Computed values

According to harmonic transition-state theory on r2SCAN+rVV10//rev-vdW-DF2, the surface reaction BH₃_ads → BH₂_ads + H_ads on Mo(321) with 7.2 × 10¹⁴ cm⁻² of preadsorbed Cl (1.11 nm² cell) (remark: the same calculation in rev-vdW-DF2 missed its lab check on clean surfaces' barriers; the layer rearranges into a higher form than its reference, and a lower one may exist; any barrier to entering the layer is left out) has a log10 of the reactive sticking coefficient at 300 °C, neglecting site blocking by the layer of 0.0.
According to harmonic transition-state theory on rev-vdW-DF2, the reaction Ir(cod)(Cp)* → Ir(cyclo[CCHCHCHCH])(cod)* + H* on Ir(111) precovered with 7.4 O per nm² (1.61 nm² cell, cod: 1,5-cyclooctadiene) (remark: this method missed its lab check on clean surfaces' barriers; the barrier may be too high, as the path starts above the reactants' lowest state; any barrier to entering the layer is left out; may be too fast, as any rise to the separated fragments isn't counted) has a log10 of the reactive sticking coefficient at 300 °C, neglecting site blocking by the layer of 0.0.
According to harmonic transition-state theory on RPBE//rev-vdW-DF2, the dissociation step *RhCl(CO)₂ → *RhCl(CO) + *CO on Si/Rh(211) with 3.7 Si atoms per nm² already on the surface (1.07 nm² cell) (remark: may be too fast, as any rise to the separated fragments isn't counted) has a log10 of the reaction probability per gas-surface collision at 300 °C of 0.0.
At the harmonic transition-state theory on optB88-vdW//rev-vdW-DF2 level, the reaction Ru(CH2CHCHCH2)(PhEt)* → Ru(CH2CHCHCH)(PhEt)* + H* on Ru(10-15) precovered with 1.2 PhEt per nm² (1.69 nm² cell, PhEt: ethylbenzene) (remark: the same calculation in rev-vdW-DF2 missed its lab check on clean surfaces' barriers; may be too fast, as any rise to the separated fragments isn't counted) shows a log10 of the reactive sticking coefficient at 300 °C, neglecting site blocking by the layer of 0.0.